DFT results

Crystal, Space group, System, Method, Result, lab value
orthorhombic Ni2Si, Pmmn, "(010)-oriented surface, 3.8 Å slab", r2SCAN+rVV10, work function 5.04 eV, Ni2Si (Pnma): work function = 4.94 eV
rhombohedral Pd8AuSn6, R-3, "neutral Pd monovacancy (8-fold site), supercell of 30 atoms", r²SCAN, mean outward shift of the defect site's first shell of neighbours -0.185 Å; largest shift of a host atom 0.430 Å, -